DFT results

Within r²SCAN+rVV10, CsK2OsBr8 in P2/m is found to have a spin polarisation at Fermi level of 20 %.
Within r2SCAN, the Ni-Pd compound Ni$_{3}$Pd$_{5}$ in Cmmm is found to have a spin polarisation at Fermi level of -65 %.
Within r²SCAN+rVV10, Tl$_{3}$CeSb$_{2}$S$_{6}$ in C2/m is found to have a spin polarisation at Fermi level of 100 %.
Within r2SCAN, Y2MgFe in P4/mmm is found to have a spin polarisation at Fermi level of -6 %.
Within r2SCAN, the Sc-Co compound ScCo$_{5}$ in P6/mmm is found to have a spin polarisation at Fermi level of -57 %.
the Ni-Pd-Zn compound NiPd$_{6}$Zn in P4/mmm was studied in r2SCAN, where its spin polarisation at Fermi level equals -27 %.
Ca12AuZn6 in Im-3 was studied in r2SCAN, where its spin polarisation at Fermi level equals -18 %.
Within r2SCAN, Al$_{6}$Am$_{4}$PoO$_{12}$ in I-43m is found to have a spin polarisation at Fermi level of 100 %.
the Ni-Pd-Zn compound Ni$_{2}$Pd$_{9}$Zn in P4/mmm was studied in r2SCAN, where its spin polarisation at Fermi level equals -45 %.
the Y-Rh-Sn compound Y$_{4}$RhSn in C2/c was studied in r2SCAN, where its spin polarisation at Fermi level equals -15 %.
Within r2SCAN, the Cr-Fe compound Cr$_{4}$Fe$_{5}$ in I4/mmm is found to have a spin polarisation at Fermi level of 30 %.
the Ca-Ag-Zn compound Ca$_{12}$AgZn$_{6}$ in Im-3 was studied in r2SCAN, where its spin polarisation at Fermi level equals 12 %.